{"formula": "cubic SrTiO3", "case": "substitutional arsenic impurity at the oxygen site, 1/24 substitution", "xc": "r2SCAN+rVV10", "remark": "doubtful: the cell's symmetry or starting geometry may have kept it from a lower structure", "substitution energy E_sub [eV]": 9.8}